Task: estimate the DFT (r2SCAN) result for PdVTi2 (P4_2/mmc).
Answer: modulus of elasticity in shear 57 GPa and Young's modulus E 151 GPa